## wurtzite AlN (P63mc), Co atom occupying an Al lattice site (CoAl), charge +1, spin 5/2, about C3v symmetry
r2SCAN on HSE06 geometries results
total aluminum spin population: 0.17 electrons
total cobalt spin population: 3.06 electrons
total nitrogen spin population: 1.77 electrons